DFT results

| compound | system | theory | remark | (0/+) charge transition level above the VBM [eV] | donor ionization energy (0/+) [eV] |
|---|---|---|---|---|---|
| zircon lutetium orthovanadate | F at the O position | r²SCAN with HSE06 band edges | further charges may be stable | 3.48 | 1.00 |